DFT results

LAK on r²SCAN geometries run on low-density amorphous InGaZnO4 (5.24 g/cm³), O atom (bonded to 1 In and 2 Ga; 3.10 Å from the defect) at interstitial H (charge +1; as a hydroxyl; nearest metals Ga at 2.4 Å, Ga at 2.5 Å, Ga at 2.5 Å, Ga at 2.6 Å and Zn at 2.8 Å) (remark: such values missed their lab check; a learned potential made the glass; the sign means little, as η is near 1) finished: ¹⁷O quadrupole coupling C_Q (eQV_zz/h) = -3.95 MHz